First-principles data

* AlGa3Mg2O8 (space group Cm): GGA-PBEsol B0 194 GPa
* AlGaN2 (space group P3m1), +1.2% biaxial strain parallel to (10-10): HSE calculated band gap Eg 3.98 eV
* PtS3SeV (space group P3m1): rVV10 net magnetic moment μ 0.17 Bohr magnetons per atom
* AsCs2LiNa3P (space group Pm): SG4 highest phonon frequency at q = 0 for the cell used in the calculation 292.9 1/cm, ΔE_mix vs. Pm Cs2Na3LiAs2 and Pm Cs2Na3LiP2 2.567 meV/atom
* Cs2F4Sr (space group I4/mmm): GGA-PBEsol C33 61.84 GPa, C44 9.69 GPa, Poisson's ratio (Voigt–Reuss–Hill average) 0.314, isotropic aggregate VP 3.470 km/s, transverse elastic wave velocity in the polycrystal 1.806 km/s, Debye temperature from elastic constants 210.3 K
* Al3GaO8Zn2 (space group R-3m): r²SCAN+D4 (remark: doubtful) hole eff. mass (directional harmonic avg.) 0.915 m₀
* Na2S4SnZn (space group I-42m): r²SCAN+D3(BJ)+SOC hole eff. mass (directional harmonic avg.) 1.552 m₀
* Hf2S3Se3V (space group P3m1): vdW-DF-C09 maximum site-projected spin moment 1.381 μB
* La6N4SSe (space group C2/m): r²SCAN formation enthalpy -1.82 eV per atom
* AlAsPSc (space group R3m), -0.5% biaxial strain parallel to (11-20): r²SCAN ΔE vs. the undeformed cell 0.447 meV/atom, average of the two in-plane principal stresses (tension taken as positive) -0.586 GPa
* Al: GGA-PBEsol resistivity ρ at 300 K 2.4 μΩ·cm [measured: resistivity = 2.8 μΩ cm (293 K)]
* Cu3Au-type Ni3Pt: r²SCAN+rVV10 DOS within ~0.2 eV of EF 1.216 states/eV per atom, mean Fermi speed 3.019 10⁵ m/s, spin polarization near EF -74.56 %, maximum site-projected spin moment 0.874 μB